Calculated properties

- AlN₄Sc₂Y (#35): BLYP (remark: doubtful: it includes the strain energy of another functional's geometry) energy relative to the P4mm order -32.45 meV/atom
- Cu₂NbSn₄Zr (#8): HSE06 (remark: doubtful: it includes the strain energy of another functional's geometry) energy relative to the P4mm order -1.278 meV/atom
- MoNbTaW (#129): TM (remark: doubtful: it includes the strain energy of another functional's geometry) energy relative to the P4mm order 0.975 meV/atom
- LuNb₂ScSi₂ (#51): HSE06 (remark: doubtful: it includes the strain energy of another functional's geometry) energy relative to the P4mm order 1.405 meV/atom
- Bi₂Na₂O₂SSe (#35), Cmm2 order: SCAN+rVV10 (remark: doubtful: it includes the strain energy of another functional's geometry) energy relative to the P4mm order 1.463 meV/atom
- Pb2CdSnS4 (Imm2): WC (remark: doubtful: it includes the strain energy of another functional's geometry) energy relative to the P4mm order 2.429 meV/atom
- K2Mg2SbBi (Pmma): optPBE-vdW (remark: doubtful: it includes the strain energy of another functional's geometry) energy relative to the P4mm order -0.211 meV/atom
- Ag₂SSeTl₂ (#119): HSE06 (remark: doubtful: it includes the strain energy of another functional's geometry) energy relative to the P4mm order -2.042 meV/atom
- AlGaRe₂Si₂ (#11): PBEsol energy relative to the P4mm order 4.581 meV/atom
- As₂HfSn₂Zr (#51): SevenNet-l3i5 (machine-learned potential) energy relative to the P4mm order -0.699 meV/atom
- CsKNa₂Te₂ (#11): MACE-MPA-0 (machine-learned potential) energy relative to the P4mm order -2.214 meV/atom
- AsCa₂Cs₂P (#51): MACE-MPA-0 (machine-learned potential) energy relative to the P4mm order -4.091 meV/atom
- AgCo₂Cu (#51): EAM (force field) energy relative to the P4mm order 1.293 meV/atom